DFT results

compound, case, theory, result
gaseous ZnMe2(NMe3), -, PBE0-D3(BJ), central-atom-to-ligand Zn-C distance 1.952 angstrom; central-atom-to-ligand Zn-N distance 2.387 angstrom; IAO charge on the central Zn 1.22 e; Bader partial charge on the Zn centre 0.86 e
gas-phase ligand exchange Zn(CH3)2 + Zn(C2H5)2 → Zn(C2H5)(CH3) + Zn(C2H5)(CH3), -, ωB97X-D3(BJ), reacting Zn-C bond length in reactant 1 1.94 angstrom; Mayer bond order of the reacting Zn-C bond in the first reactant 1.01; q_Hirshfeld(Zn) in the first reactant 0.48 e; length of the reacting Zn–C bond in the second reactant 1.96 angstrom; Mayer bond order of the second reactant's reacting zinc–carbon bond 0.97; zinc partial charge in reactant 2 (Hirshfeld scheme) 0.48 e
gaseous Zn(CF3)2, -, PBE0-D3(BJ), central-atom-to-ligand Zn-C distance 1.975 angstrom; IAO charge on the central Zn 1.15 e; Bader partial charge on the Zn centre 0.94 e
gas-phase proton-transfer reaction Zn(C₂H₅)₂ + N₂H₄ → Zn(NH₂NH)(C₂H₅) + C₂H₆, -, ωB97X-D3(BJ), reacting Zn-C bond length in reactant 1 1.96 angstrom; Mayer bond order of the reacting Zn-C bond in the first reactant 0.97; q_Hirshfeld(Zn) in the first reactant 0.48 e; length of the reacting H–N bond in the second reactant 1.02 angstrom; Mayer bond order of the second reactant's reacting hydrogen–nitrogen bond 0.99
gaseous ZnMe(NC4H8), NC4H8: pyrrolidino, PBE0-D3(BJ), central-atom-to-ligand Zn-C distance 1.910 angstrom; central-atom-to-ligand Zn-N distance 1.803 angstrom; IAO charge on the central Zn 1.25 e; Bader partial charge on the Zn centre 0.92 e
gaseous ZnMe(CH2SiMe3), -, PBE0-D3(BJ), central-atom-to-ligand Zn-C distance 1.926 angstrom; IAO charge on the central Zn 1.18 e; Bader partial charge on the Zn centre 0.82 e
gaseous Zn(tBu)⁺, "singlet, cation of: (tert-butyl)zinc", ωB97X-D3(BJ), central atom–ligand distance d(Zn–C) 2.140 angstrom
gaseous ZnMe(GeH3), -, PBE0-D3(BJ), central-atom-to-ligand Zn-C distance 1.935 angstrom; central-atom-to-ligand Zn-Ge distance 2.377 angstrom; IAO charge on the central Zn 1.08 e; Bader partial charge on the Zn centre 0.61 e
gaseous Zn(tBu)2, name: bis(tert-butyl)zinc, ωB97X-D3(BJ), central atom–ligand distance d(Zn–C) 1.973 angstrom; C-Zn-C bond angle 180 degrees
gaseous ZnEt(OSiH3), name: ethyl(siloxo)zinc, ωB97X-D3(BJ), central atom–ligand distance d(Zn–C) 1.932 angstrom; interatomic distance d(Zn-O) 1.772 angstrom; θ(C–Zn–O) 178 degrees